First-principles data

When orthorhombic SrAuGa2Sn(100) surface [Imm2, #44] (slab thickness = 8.7 Å) is calculated with mBEEF (remark: doubtful), the DOS within ~0.2 eV of E_F is 0.504 states/eV per atom.
When orthorhombic Fe4Co3Ni [Pmmm, #47] is calculated with DFT (PBEsol), the DOS within ~0.4 eV of E_F is 0.990 states/eV per atom, the spin polarisation of the electronic states near the Fermi level is -68.42 % and the maximum local spin moment is 2.743 Bohr magnetons.